| Compound | Space group | System | expt. | Method | Result |
|---|---|---|---|---|---|
| orthorhombic BaS₃ | Aea2, No. 41 | under uniaxial strain of +2.4% in the [010] direction, other dimensions fixed | - | r²SCAN | mean nearest-neighbor separation 2.348 Å; shortest Ba–neighbor distance in the first coordination shell 3.154 Å; longest center-to-vertex distance in the Ba coordination polyhedron 3.536 Å |
| rhombohedral MgSiO₃ | R3c, No. 161 | - | MgSiO3 (enstatite, Pbca): band gap 8.8 eV (300 K, normal-incidence specular reflectance) | SOGGA11-X | theoretical band gap 9.9 eV |